Computed values

| crystal | symmetry | case | functional | remark | result | observed |
|---|---|---|---|---|---|---|
| WMoO6 | P21 | Ta substituting for W, 1 in 4 | DFT (PBEsol) | - | a-axis lattice constant 3.892 angstrom; unit-cell edge length b 7.579 angstrom; cell length c 7.621 angstrom; mean dopant-site bond length (CN = 6) 1.977 angstrom; change in average atomic volume 1.831 % | - |
| In2LiPt | Fm-3m, no. 225 | - | DFT (PBE) | - | a-axis lattice constant 6.620 angstrom | - |
| corundum-type In2O3 | - | (0001)-oriented surface, 9.7 Å film | hybrid DFT (HSE06) | - | CBM depth below vacuum 4.62 eV | In2O3 (Ia-3): electron affinity = 4.5 eV |
| MoO3-II | P2_1/m, no. 11 | isolated sheet, 1 layer | r²SCAN+rVV10 | - | ionisation energy 8.86 eV | MoO3 (Pnma): ionisation energy = 9.5 eV |
| CrSiTe3 | - | silver-on-chromium substitution in a sheet, 1 in 6 | HSEsol | - | ionisation energy 5.33 eV | - |
| AsGaInSb | R3m, no. 160 | - | DFT (PBEsol) | - | ΔEf -0.17 eV per atom | - |
| anti-ThCr2Si2-type BiLa2O2 | - | (101)-oriented surface, 11.6 Å film | DFT (r2SCAN) | - | E_vac − EF 1.49 eV | - |
| IrAl3 | Pm-3m | (111) surface, 11.1 Å film | DFT (r2SCAN) | doubtful: the k-mesh, or the interpolation on it, may be too coarse | near-Fermi-level density of states (DOS, window half-width ≈ 0.2 eV) 0.338 states/eV per atom | - |